Simulation summary

Formula & Case & Method & Remark & Layer-projected weight of the conduction band minimum (CBM) on layer 5 from the bottom [%] & Layer-projected weight of the conduction band minimum (CBM) on layer 6 from the bottom [%] \\
\hline
6-layer WSe2 stack with AbA CaC AbA BcB CaC AbA stacking & atomic planes listed from the bottom, A/B/C for anions and a/b/c for cations & r2SCAN+rVV10 & not checked against measurements & 4 & 1 \\